First-principles data

Task: estimate the r2SCAN+U+rVV10, by a search for non-collinear orders result for NaFeI4 (I-4, No. 82).
Answer: net magnetic moment (non-collinear calculation) 0.00 μB per formula unit